Calculated properties

* rhombohedral O6 Ta2 Zn1 (R3, no. 146): HSEsol, of the electrons alone, at long wavelengths refractive index 2.146, birefringence 0.011
* tetragonal Li3 Ta1 Te4 (I-42m, no. 121): r2SCAN density 4.57 g/cm³, energy above competing phases 90 meV/atom, cohesive energy 3.47 eV/atom